DFT results

| Formula | Symmetry | System | Theory | Remark | ΔH_f [eV atom⁻¹] |
|---|---|---|---|---|---|
| trigonal CdZn2BiSb | P3m1, trigonal | 3/3 SL | r2SCAN-L | doubtful: it includes the strain energy of another functional's geometry | 0.04 |
| rhombohedral ordered Pd3Al0.5In0.5 | R-3m, rhombohedral | 2/2 SL | DFT-LDA | doubtful: it includes the strain energy of another functional's geometry | -0.52 |